Calculated properties

H1 N1 O1 Si1 [P32] by DFT-HSE06 → net magnetic moment 0.0 μB per atom
Ir1 Li3 [Fm-3m] by DFT-r2SCAN → net magnetic moment 0.0 μB per atom